r2SCAN+rVV10 gives the tetragonal ZnIn22SnO32 (001) surface in P-42m, tetragonal a surface energy of 0.78 J/m2.